Simulation summary

| formula | system | functional | remark | lower limit of log10 of the uptake-rate ratio Cu(111)/SiO₂ at 150 °C | lower limit of log10 of the uptake-rate ratio Cu(111)/SiO₂ at 250 °C | lower limit of log10 of the uptake-rate ratio Cu(111)/SiO₂ at 350 °C | upper limit of the common logarithm of the uptake rate on Cu(111) divided by that on SiO₂, 150 °C | upper limit of the common logarithm of the uptake rate on Cu(111) divided by that on SiO₂, 250 °C | upper limit of the common logarithm of the uptake rate on Cu(111) divided by that on SiO₂, 350 °C |
|---|---|---|---|---|---|---|---|---|---|
| clean Cu(111) compared with amorphous SiO₂ with an OH density of 4.1 nm⁻² | initial uptake of HfCl4 after the inhibitor trimethoxy(phenyl)silane (100 Pa; a layer with a one-molecule gap in each cell wherever it stays), precursor at 10 Pa | transition-state theory on rev-vdW-DF2//r2SCAN+rVV10 (no better than guessing on published processes) | this method missed its lab check on sticking probabilities; first steps on ideal surfaces, not a film's selectivity; one patch of a glass that a learned potential made; the limits are for a further step that takes 1 s or no time; the slab has a lower form; this approach missed its lab check on selectivity | -8.7 | -9.8 | -10.1 | 0.1 | 0.4 | 0.9 |